Calculated properties

When an atomically thin sheet of Ni₂PClBr₂ (Pmm2) (thickness of 2 layers) is calculated with PBE+D3(BJ), the net moment is 0.18 μB per atom.